Simulation summary

We ran DD-RSH-CAM on interstitial Pd in HfO2 [Pca21] (remark: a lower state may be missing; less sure for a partly filled d or f shell; a charge may not be stable; this method missed its lab check) and found that its charge-state transition level (-3/-2) referenced to the VBM is 6.30 eV, its charge-state transition level (-3/-2) under the CBM is 0.81 eV, its charge-state transition level (-4/-3) referenced to the VBM is 6.31 eV and its charge-state transition level (-4/-3) under the CBM is 0.79 eV. We ran hybrid DFT (HSE06) on a Ta dopant on a Be site in wurtzite beryllia (remark: not converged with the cell's size; spin-orbit coupling matters here, and is left out; less sure for a partly filled d or f shell; the host's gap may be too narrow) and found that its charge-state transition level (-3/-1) referenced to the VBM is 7.99 eV, its charge-state transition level (-3/-1) under the CBM is 1.57 eV, its charge-state transition level (-4/-3) referenced to the VBM is 9.11 eV and its charge-state transition level (-4/-3) under the CBM is 0.45 eV. When Li in an interstitial position in 2H-tungsten disulphide is calculated with DD-RSH-CAM + a hydrogenic model with r2SCAN's band mass (remark: a lower state may be missing; this method missed its lab check), the charge-state transition level (0/+1) referenced to the VBM is 1.54 eV and the charge-state transition level (0/+1) under the CBM is 0.08 eV. When an adatom of S on the S face on free-standing monolayer WSSe (Janus 2H) is calculated with hybrid DFT (HSE06) (remark: depends on the cell's size; such values missed their lab check), the charge-state transition level (0/+1) referenced to the VBM is -0.26 eV, the charge-state transition level (0/+1) under the CBM is 2.50 eV and the absolute (+1/0) transition level (vacuum level = 0) is -6.08 eV.